DFT results

DFT-r2SCAN gives tetragonal MgGa2GeN4 (I-42m) a density ρ of 5.25 g/cm³, a decomposition energy (negative if stable) of 23 meV atom⁻¹ and an E_coh per atom of 4.45 eV/atom.
G0W0 with spin-orbit coupling predicts that orthorhombic calcium zinc oxide (CaZnO2) (Pnma) has a calculated energy band gap of 4.30 eV.